Computed values

low-density non-crystalline InGaZnO₄ (mass density 4.75 g/cm³), O atom (bonded to 1 In, 1 Ga and 2 Zn; 3.40 Å from the defect) at an O vacancy holding one H (charge +1; as H on metal; the missing O was bonded to 1 Ga and 2 Zn; nearest metals Ga at 1.8 Å, Zn at 2.1 Å, Zn at 2.8 Å, In at 3.1 Å and Ga at 3.7 Å) / LAK on r²SCAN geometries (remark: such values missed their lab check; a learned potential made the glass) / C_Q(¹⁷O): 2.67 MHz